Calculated properties

| compound | case | functional | remark | energy above the polar orthorhombic phase (Pca2_1) [meV per formula unit] |
|---|---|---|---|---|
| yttrium-doped Hf0.5Zr0.5O2, antipolar orthorhombic phase (Pbca), 12.5% of cation sites doped, 3.12% of oxygen sites vacant as compensation | unstressed, disorder represented by a single Hf14Zr14Y4O62 quasirandom cell | PBEsol | not checked against measurements | -0.6 |
| zinc-doped HfO2, antipolar orthorhombic phase (Pbca), 9.38% of cation sites doped, 4.69% of oxygen sites vacant as compensation | unstressed, disorder represented by a single Hf29Zn3O61 quasirandom cell | LDA | not checked against measurements | -11.4 |
| Bi-doped m-ZrO2 (P21/c), 12.5 cat% Bi, with 3.12% compensating O vacancies | unstressed, disorder represented by a single Zr28Bi4O62 quasirandom cell | HSE06 on r²SCAN+rVV10 geometries | not checked against measurements; the monoclinic phase is strongly distorted | -36.9 |
| In/Nb co-doped orthorhombic Pbcn Hf0.5Zr0.5O2 with 12.5% In and 12.5% Nb on the cation sites | unstressed, disorder represented by a single Hf12Zr12In4Nb4O64 quasirandom cell | r²SCAN+rVV10 | not checked against measurements | 44.3 |
| m-phase ZrO2 (P21/c) with a titanium content of 3.12% of all cations | unstressed, disorder represented by a single Zr31TiO64 quasirandom cell | r²SCAN+rVV10 | not checked against measurements | -35.5 |
| tetragonal ZrO2 (P42/nmc) whose cation sites are 12.5% Y and 6.25% Si and whose O sites are 3.12% vacant for charge compensation | unstressed, disorder represented by a single Zr26Y4Si2O62 quasirandom cell | r²SCAN | the same calculation in r2SCAN+rVV10 missed its lab check; the tetragonal cell has distorted in this method | -74.0 |
| orthorhombic Pbca (antipolar) ZrO2 doped with Sn at a 6.25% cation-site fraction and made O-deficient by uncompensated vacancies on 1.56% of O sites | unstressed, disorder represented by a single Zr30Sn2O63 quasirandom cell | LDA | not checked against measurements | -8.4 |
| monoclinic (P21/c) HfO2 with La on 6.25% of the cation sites and compensating vacancies on 1.56% of the O sites | stress-free, one quasi-random Hf30La2O63 cell | PBEsol | not checked against measurements | -32.6 |
| ZrO2 in the tetragonal P42/nmc structure with Mn replacing 6.25% of the cations, charge-balanced by vacancies on 3.12% of the O sites | unstressed, disorder represented by a single Zr30Mn2O62 quasirandom cell | r²SCAN | the same calculation in r2SCAN+rVV10 missed its lab check | -3.9 |
| tetragonal P42/nmc Hf0.5Zr0.5O2 with Ca and W substituting 6.25% and 6.25% of the cations, respectively | unstressed, disorder represented by a single Hf14Zr14Ca2W2O64 quasirandom cell | LDA | the same calculation in r2SCAN+rVV10 missed its lab check; the tetragonal cell is distorted, and is tetragonal only on average | 6.5 |
| antipolar orthorhombic (Pbca) Hf0.25Zr0.75O2 with uncompensated vacancies on 3.12% of the O sites | stress-free, one quasi-random Zr24Hf8O62 cell | r²SCAN+rVV10 | not checked against measurements | -17.6 |
| lutetium-doped ZrO2, antipolar orthorhombic phase (Pbca), 6.25% of cation sites doped, 1.56% of oxygen sites vacant as compensation | unstressed, disorder represented by a single Zr30Lu2O63 quasirandom cell | LDA | not checked against measurements | -9.2 |
| tetragonal P42/nmc ZrO2 co-doped with La on 3.12% of cation sites and F on 1.56% of anion sites | unstressed, disorder represented by a single Zr31LaO63F quasirandom cell | PBEsol | the same calculation in r2SCAN+rVV10 missed its lab check | 25.3 |
| m-phase Hf0.25Zr0.75O2 (P21/c) with a germanium content of 6.25% of all cations | unstressed, disorder represented by a single Zr23Hf7Ge2O64 quasirandom cell | LDA | not checked against measurements | -37.5 |
| monoclinic HfO2 (P21/c) containing Mo substituents at 6.25% of cation sites, with charge neutrality kept by cation vacancies at 3.12% of cation sites | unstressed, disorder represented by a single Hf29Mo2O64 quasirandom cell | PBEsol | not checked against measurements | -62.5 |
| monoclinic (P21/c) ZrO2 with Sm on 12.5% of the cation sites and compensating vacancies on 3.12% of the O sites | stress-free, one quasi-random Zr28Sm4O62 cell | HSE06 on r²SCAN+rVV10 geometries | not checked against measurements; a more distorted form of the stress-free polar phase is lower | -44.8 |
| zinc-doped ZrO2, antipolar orthorhombic phase (Pbca), 9.38% of cation sites doped, 4.69% of oxygen sites vacant as compensation | unstressed, disorder represented by a single Zr29Zn3O61 quasirandom cell | HSE06 on r²SCAN+rVV10 geometries | not checked against measurements | -12.4 |
| HfO2:Ta,N (Pbcn, Ta cation fraction 6.25%, N anion fraction 3.12%) | unstressed, disorder represented by a single Hf30Ta2O62N2 quasirandom cell | r²SCAN | not checked against measurements | 8.8 |
| orthorhombic antipolar HfO2 (space group No. 61, Pbca) containing lutetium on 12.5% and tantalum on 12.5% of its cation sites | unstressed, disorder represented by a single Hf24Lu4Ta4O64 quasirandom cell | HSE06 on r²SCAN+rVV10 geometries | not checked against measurements | -11.3 |
| antipolar orthorhombic HfO2 (space group Pbca) in which aluminum substitutes for 3.12% of the cations and fluorine for 1.56% of the anions | unstressed, disorder represented by a single Hf31AlO63F quasirandom cell | LDA | not checked against measurements | -11.4 |
| antipolar orthorhombic (Pbca) ZrO2 with Al on 6.25% of the cation sites, Y on 6.25% of the cation sites and compensating vacancies on 3.12% of the O sites | stress-free, one quasi-random Zr28Al2Y2O62 cell | r²SCAN | not checked against measurements; a more distorted form of the stress-free polar phase is lower | -13.2 |
| tetragonal P42/nmc HfO2 with Sc and Nb substituting 3.12% and 3.12% of the cations, respectively | unstressed, disorder represented by a single Hf30ScNbO64 quasirandom cell | r²SCAN | the same calculation in r2SCAN+rVV10 missed its lab check; the tetragonal cell has distorted in this method | 73.3 |
| monoclinic (P21/c) HfO2 with Y on 6.25% of the cation sites, Ti on 3.12% of the cation sites and compensating vacancies on 1.56% of the O sites | stress-free, one quasi-random Hf29Y2TiO63 cell | PBEsol | not checked against measurements | -55.9 |
| antipolar orthorhombic (Pbca) ZrO2 with Ce on 12.5% of the cation sites, with the dopants filling adjacent cation planes in turn, normal to the polar phase's c axis | Zr28Ce4O64 supercell, zero stress | HSE06 on r²SCAN+rVV10 geometries | not checked against measurements | -2.3 |